Si dangling bond (backed by three O) with added F near the interface of SiO2 on Si(001) (model 4), z = 3.3 Å into amorphous SiO$_2$, with z = 0 at interface 1 by HISS (remark: one site in one model; its depth differs with its charge; the site was built around H, so may be tight; a lower structure may be missing; not checked against measurements) → passivation energy relative to F$_2$ molecules (negative if exothermic) with the Fermi level at Si midgap -6.17 eV, passivation energy with HF, releasing 1/2 H$_2$ (negative if exothermic, Fermi level at Si midgap) -3.12 eV
an O vacancy with added F near the interface of amorphous SiO2 on amorphous InGaZnO4 (model 2), 6.6 Å into the amorphous InGaZnO4 from interface 1 by HISS (remark: one site in one model; a nearby site is lower; a lower state of another sort isn't counted; a lower structure may be missing; not checked against measurements) → ΔE$_{pass}$ relative to F$_2$ molecules, E$_F$ at mid-gap of a-InGaZnO$_4$ (negative = exothermic) -4.21 eV, reaction energy of passivation by HF with release of 1/2 H$_2$, Fermi level at midgap of amorphous InGaZnO$_4$ (negative = exothermic) -1.17 eV
an O vacancy with added F near the interface of amorphous HfO2 on amorphous In3GaZn2O8, 5.1 Å into the amorphous HfO2 from interface 1 by DFT-HSE06 (remark: one site in one model; the defect moves or rebonds away from this site; a lower structure may be missing; not checked against measurements) → ΔE$_{pass}$ relative to F$_2$ molecules, E$_F$ at mid-gap of a-In$_3$GaZn$_2$O$_8$ (negative = exothermic) -3.49 eV, reaction energy of passivation by HF with release of 1/2 H$_2$, Fermi level at midgap of amorphous In$_3$GaZn$_2$O$_8$ (negative = exothermic) -0.58 eV
oxygen vacancy with incorporated fluorine near the interface between amorphous HfO$_2$ and the amorphous InGaZnO$_4$ beneath it, z = 1.9 Å into amorphous HfO$_2$, with z = 0 at interface 1 by DFT-HSE06 (remark: one site in one model; includes a wider rearrangement of the stack; a lower structure may be missing; not checked against measurements) → ΔE$_{pass}$ relative to F$_2$ molecules, E$_F$ at mid-gap of a-InGaZnO$_4$ (negative = exothermic) -2.08 eV, reaction energy of passivation by HF with release of 1/2 H$_2$, Fermi level at midgap of amorphous InGaZnO$_4$ (negative = exothermic) 0.83 eV
an O vacancy with added F near the interface of amorphous Al2O3 on amorphous InGaZnO4, 1.2 Å into the amorphous Al2O3 from interface 1 by DFT-r2SCAN (remark: one site in one model; includes a wider rearrangement of the stack; a lower structure may be missing; not checked against measurements) → ΔE$_{pass}$ relative to F$_2$ molecules, E$_F$ at mid-gap of a-InGaZnO$_4$ (negative = exothermic) -2.94 eV, reaction energy of passivation by HF with release of 1/2 H$_2$, Fermi level at midgap of amorphous InGaZnO$_4$ (negative = exothermic) -0.12 eV
an O vacancy with added F near the interface of amorphous Al2O3 on amorphous In3GaZn2O8, 0.4 Å into the amorphous Al2O3 from interface 1 by DFT-r2SCAN (remark: one site in one model; a lower structure may be missing; not checked against measurements) → ΔE$_{pass}$ relative to F$_2$ molecules, E$_F$ at mid-gap of a-In$_3$GaZn$_2$O$_8$ (negative = exothermic) -3.33 eV, reaction energy of passivation by HF with release of 1/2 H$_2$, Fermi level at midgap of amorphous In$_3$GaZn$_2$O$_8$ (negative = exothermic) -0.51 eV
a Si dangling bond (backed by three C) with added F near the interface of SiO2 on 4H-SiC(1-100), 0.4 Å into the 4H-SiC from interface 2 by DFT-HSE06 (remark: one site in one model; the site was built around H, so may be tight; a lower structure may be missing; not checked against measurements) → passivation energy E$_{pass}$ vs. F$_2$ molecules at E$_F$ = E$_v$ + E$_g$/2 of 4H-SiC (exothermic if negative) -4.56 eV, passivation reaction energy (negative if exothermic) from HF, releasing 1/2 H2 (Fermi level at mid-gap of 4H-SiC) -1.66 eV
O vacancy with one extra F atom near the interface between (001)-oriented bixbyite In$_2$O$_3$ and an amorphous Al$_2$O$_3$ overlayer, z = 5.2 Å into amorphous Al$_2$O$_3$, with z = 0 at interface 1 by HISS (remark: one site in one model; a nearby site is lower; a lower state of another sort isn't counted; a lower structure may be missing; includes a wider rearrangement of the stack; not checked against measurements) → passivation energy E$_{pass}$ relative to F$_2$ molecules at E$_F$ = E$_{VBM}$ + E$_g$/2 of bixbyite In$_2$O$_3$ (< 0 if exothermic) -5.82 eV, passivation reaction energy (negative if exothermic) from HF, releasing 1/2 H2 (Fermi level at mid-gap of bixbyite In2O3) -2.78 eV
complex of F with a Ge dangling bond (three Ge neighbors) in the vicinity of the Ge(001)/HfO$_2$ interface, depth 0.6 Å in the Ge, lower (001) face against HfO$_2$, interface 2 by DFT-r2SCAN (remark: one site in one model; the site was built around H, so may be tight; a lower structure may be missing; the passivant also bonds to other atoms; not checked against measurements) → passivation energy relative to F$_2$ molecules (negative if exothermic) with the Fermi level at Ge midgap -3.80 eV, passivation energy with HF, releasing 1/2 H$_2$ (negative if exothermic, Fermi level at Ge midgap) -0.99 eV
Ga dangling bond (backed by three N) with added F near the interface of SiO2 on the polar faces of GaN, Ga-face GaN(0001)/SiO$_2$, interface no. 1, 0.6 Å on the GaN side by DFT-HSE06 (remark: one site in one model; the site was built around H, so may be tight; a lower structure may be missing; not checked against measurements) → passivation energy referenced to molecular F$_2$ (negative = exothermic, E$_F$ at mid-gap of GaN) -3.19 eV, passivation reaction energy (negative if exothermic) from HF, releasing 1/2 H2 (Fermi level at mid-gap of GaN) -0.28 eV
defect complex V_O + 2 F near the heterointerface of an amorphous Al$_2$O$_3$ film on amorphous InGaZn$_4$O$_7$, z = 5.2 Å into amorphous Al$_2$O$_3$, with z = 0 at interface 1 by HISS (remark: one site in one model; a nearby site is lower; a lower state of another sort isn't counted; includes a wider rearrangement of the stack; a lower structure may be missing; not checked against measurements) → ΔE$_{pass}$ relative to F$_2$ molecules, E$_F$ at mid-gap of a-InGaZn$_4$O$_7$ (negative = exothermic) -5.05 eV, passivation energy, 2 HF in and H$_2$ out, exothermic < 0, Fermi level at amorphous InGaZn$_4$O$_7$ mid-gap 1.03 eV
an O vacancy with added F near the interface of amorphous HfO2 on amorphous InGaZn4O7, 1.8 Å into the amorphous InGaZn4O7 from interface 1 by HISS (remark: one site in one model; a lower structure may be missing; not checked against measurements) → ΔE$_{pass}$ relative to F$_2$ molecules, E$_F$ at mid-gap of a-InGaZn$_4$O$_7$ (negative = exothermic) -2.53 eV, reaction energy of passivation by HF with release of 1/2 H$_2$, Fermi level at midgap of amorphous InGaZn$_4$O$_7$ (negative = exothermic) 0.51 eV